Calculated properties

Formula & Space group & System & Functional & Remark & Result \\
\hline
orthorhombic Fe3Co2Pt6Ni & Amm2 & under an applied pressure of 1.5 GPa & DFT-r2SCAN & - & net magnetization 1.39 μB per atom \\
InB4P5 & R3m & - & MS-B86bl & doubtful: it includes the strain energy of another functional's geometry & E_f -0.23 eV atom⁻¹ \\
tetragonal Rb2CdGeSe4 & I-4 & - & DFT (LDA) & - & volume per atom 29.8 Å3/atom \\
tetragonal CaTaNO2 & P4mm & - & SCAN & doubtful & hole eff. mass (directional harmonic avg.) 0.776 m₀ \\
hexagonal CaIrO3 & P6_322 & under biaxial strain of +1.5% in the (0001) plane & HISS & - & N(E) within ~0.2 eV of EF 0.381 states/eV per atom; average in-plane stress (tensile positive) 3.078 GPa \\
Ti3Te4 & R-3 & - & DFT-PBEsol & - & crystal density 5.745 g cm⁻³; mean distance to the closest neighbouring atom 2.696 Å; unit-cell parameter a 10.45 Å; c-axis lattice parameter 11.99 Å; avg. NN distance at the Ti site (9 neighbors) 2.897 Å \\
rhombohedral MoMn3Te8 & R-3m & - & rev-vdW-DF2 & - & crystal density 6.924 g cm⁻³; mean distance to the closest neighbouring atom 2.677 Å; unit-cell parameter a 7.370 Å; c-axis lattice parameter 19.60 Å; avg. NN distance at the Mo site (6 neighbors) 2.728 Å \\
rhombohedral TiTa5Ge3 & R3 & under biaxial strain of -0.8% in the (0001) plane & DFT-r2SCAN & - & strain along the (0001) plane normal 0.870 % \\
monoclinic Sn2SeSO10 & C2 & under an applied pressure of 1.5 GPa & DFT-HSE06 & - & volume per atom 13.6 Å3/atom \\
tetragonal K2SrTa2O7 & I4/mmm & - & DFT-HSE06 & - & computed minimum vertical band gap 4.131 eV; hole eff. mass (directional harmonic avg.) 1.900 m₀ \\
tetragonal MgRuCo2C & P4/mmm & under biaxial strain of -1.5% in the (001) plane & SevenNet-0 (machine-learned potential) & - & strain energy Es 5.561 meV per atom; average in-plane stress (tensile positive) -5.338 GPa \\
tetragonal In & I4/mmm & +3% [001] uniaxial strain & DFT-r2SCAN & - & N(E) within ~0.2 eV of EF 0.407 states/eV per atom; average vF 16.32 10⁵ m/s \\